Calculated properties

Calculations on In on Ga's site next to Mn on Ga's site in wurtzite GaN (P63mc) (charge +2, spin 1, about C1 symmetry, nucleus: Ga with 4 N at 1.92 to 2.03 Å, 3.19 Å from the atom with the most spin) with PBEsol on HSE06 geometries yield a ⁶⁹Ga quadrupole coupling constant of 26.3 MHz and a Voronoi atomic spin population ρ of 0.009 electrons. Calculations on the (Fe_Ga–Hf_Ga) defect complex in monoclinic Ga2O3 (charge +1, spin 5/2, on the Ga site with 6 O at a mean 2.00 Å and the Ga site with 6 O at a mean 2.00 Å, about C1 symmetry, nucleus: Ga with 4 O at 1.83 to 1.86 Å, 3.29 Å from the atom with the most spin) with HSE06 yield a ⁶⁹Ga quadrupole coupling constant of 13.6 MHz, an EFG asymmetry parameter η of 0.62, a Voronoi atomic spin population ρ of 0.006 electrons, a site-projected net spin of s character (PAW sphere) of 0.002 electrons, a l = 1 component of the spin population in the atom's PAW sphere of 0.003 electrons and a d-orbital spin population in the atom's PAW sphere of 0.003 electrons.